First-principles data

At the GGA-PBEsol level, calcium at the Σ5 (310)[001] symmetric tilt grain boundary in bcc molybdenum (one solute per 0.78 nm² of boundary area) (remark: only its sign in r2SCAN was checked against measurements) shows a ΔW_sep per solute atom (Rice-Wang), solute at the most stable site of either fracture surface, negative for embrittlement of -3.46 eV. At the r²SCAN level, Zr-doped GaN (P63mc, 6.25% of Ga sites substituted, 2.7×10²¹ cm⁻³) (periodic dopants in the neutral charge state, lattice vectors of the r2SCAN-relaxed undoped host, spin-orbit effects omitted) (remark: not checked against measurements; one dopant per cell can't show mixed charge states; dopant states pin the Fermi level, so the carrier count is an estimate) shows a number of conduction electrons per impurity atom of 0.63. At the rev-vdW-DF2 level, solid Pb(C9H10NS2)2 (C9H10NS2 has SMILES CN(Cc1ccccc1)C(=S)[S-]) (molecular crystal, space group P2/c, 2 formula units per primitive cell) (remark: this method missed its lab check on differences between like compounds; melting and decomposition are ignored; this method overstates metal-organics' vapor pressures, on average over tenfold; this functional's sublimation energies depend on the pseudopotentials) shows a common logarithm of the equilibrium vapor pressure in Pa at 25 °C of -15.8, a common logarithm of the equilibrium vapor pressure in Pa at 275 °C of 0.2, a common logarithm of the equilibrium vapor pressure in Pa at 325 °C of 1.8, a common logarithm of the equilibrium vapor pressure in Pa at 375 °C of 3.1 and a temperature giving 1 Torr saturation vapor pressure over the solid of 609 K. At the HSE level, the N_O-N_O associate in monoclinic zirconium oxide (P2₁/c) (charge +1, spin 1/2, on the O site with 3 Zr at a mean 2.09 Å and the O site with 3 Zr at a mean 2.09 Å, about C1 symmetry, nucleus: Zr with 6 O at 2.09 to 2.27 Å and 1 N at 2.22 Å, 3.03 Å from the atom with the most spin) shows a quadrupole interaction constant eQV_zz/h for zirconium-91 of -28.8 MHz, a ηQ of 0.32, a Voronoi spin population of the atom of 0.037 electrons, an integrated s spin density inside the atomic PAW sphere of 0.011 electrons, a site-projected net spin of p character (PAW sphere) of 0.003 electrons and a Nd↑ − Nd↓ in the atom's PAW sphere of 0.025 electrons. At the HSE level, interstitial hydrogen near the interface of SiO₂ with Si₀.₅Ge₀.₅(001) pseudomorphically strained to Si (site in a-SiO₂ at 0.4 Å from interface no. 2, coordinated by 1 Si in the +1 state and by 1 Si in the -1 state) (remark: one site in one model; its rebonding leaves an atom further out short of a bond; this method missed its lab check) shows an isotropic hyperfine coupling constant A_iso of the 73Ge nucleus with the most spin density, charge state 0 of -96.2 MHz. According to LAK on r²SCAN geometries, an O atom (bonded to 2 In and 2 Ga; 3.57 Å from the defect) at an O vacancy (charge +2; the missing O was bonded to 2 In and 1 Ga; nearest metals Ga at 2.0 Å, In at 2.2 Å, In at 2.6 Å, In at 3.0 Å and Ga at 3.4 Å) in a-InGaO (In:Ga = 2:1) (remark: such values missed their lab check; a learned potential made the glass) has a ¹⁷O C_Q of 2.79 MHz. According to DD-PBE0 on HSE06 geometries, Tc on Si's site in alpha-quartz SiO2 (P3221) (charge -1, spin 2, about C2 symmetry, nucleus: Tc with 4 O at 1.93 to 1.97 Å, part of the defect and with the most spin) (remark: transition-metal guests' couplings missed their lab check; the orbital term is left out, and may be large) has an isotropic ⁹⁹Tc hyperfine coupling a of -180 MHz and a technetium-99 anisotropic hyperfine coupling b (A∥ = a + 2b) of 11.2 MHz. At the HSE06 on r²SCAN geometries level, a Zn atom (bonded to 4 O; 2.34 Å from the defect) at two interstitial H from a split H2 (charge 0; as one H on metal and a hydroxyl; the metals nearest to either H are Zn at 1.6 Å, Zn at 2.3 Å, Zn at 2.4 Å, Zn at 2.4 Å and Zn at 2.6 Å) in a-InZnO (In:Zn = 1:3) (remark: such values missed their lab check; a learned potential made the glass) shows a C_Q (e²qQ/h) of ⁶⁷Zn of 26.3 MHz. According to rev-vdW-DF2//r²SCAN+rVV10, GaEt3 adsorbed on bare hexagonal La2O3(0001) (0.83 intact molecules per nm²) (remark: not checked against measurements) has an adsorption energy (negative if bound) of -1.43 eV. According to DFT-LDA, anatase-phase TiO₂ with 1 Ti replaced by Y and 1 O replaced by Cl in a cell of 8 formula units (energetically preferred among sampled configurations, mechanically free, P1 structure, axes a ≤ b of the anatase parent cell) (remark: the same calculation in r2SCAN+rVV10 missed its lab check; functionals give different space groups; the cell is polar, so this may be a frozen ferroelectric's response) has a Δε_soft/ε_ion along c of 0.40. According to HSE06 ΔSCF on r²SCAN+rVV10 geometries, a surface Hf atom (bonded to 3 O and 4 F, and to As of the adsorbate; 2.1 Å below the adsorbate-free surface's top heavy atom) beside intact adsorbed AsH3 on fluorinated (1̄11) face of monoclinic-phase HfO₂ carrying 18.3 fluorine atoms per square nanometer (coverage = 0.76/nm2) (remark: its lab check passed, but had no case like this; the surface is metastable, as it has a lower form; its calibration, in a metal, may not carry over; a bond of the surface opens; less sure for a transition metal in a compound) has a Hf 4f7/2 binding energy (referenced to the vacuum level of the adsorbate-free surface, calibrated to one measured line) of 24.80 eV. At the r²SCAN-D4/SMD//B3LYP-D4 level, H₂O₂ cleavage of the Ga-N bond in GaCl₂(H₂O)-NHGa(OH)₂(H₂O), a cluster model of GaN, in aqueous solution, with the O-O bond of H₂O₂ left intact (3 additional explicit water molecules, 1 M etchant, pathway in which the metal first binds the incoming group) (remark: this method missed its lab check; includes the metal's uptake of water; the metal may hold too few waters; forms with a further bridge, which can be much lower, were left out) shows a Gibbs free energy of the reactant complex relative to the separated reactants at 25 °C of -5.0 kJ/mol, an activation free energy ΔG‡ from the isolated reactants to TS1 at 25 °C (H transfer with formation of the Ga-O bond) of 11.1 kJ/mol, a Gibbs free energy change from the separated reactants to the bond-intact intermediate bearing a new non-water ligand on the metal center at 25 °C of -9.3 kJ/mol, a Gibbs free energy of TS2 (Ga–N bond cleavage) relative to the separated reactants at 25 °C of 57.0 kJ/mol and a Gibbs free energy change from the separated reactants to the product complex at 25 °C of -17.9 kJ/mol.